First-principles data

PbGe2Br6 (C2/m) was studied in HSE06 (remark: doubtful), where its hole mass (harmonic mean over directions) equals 1.044 m_e.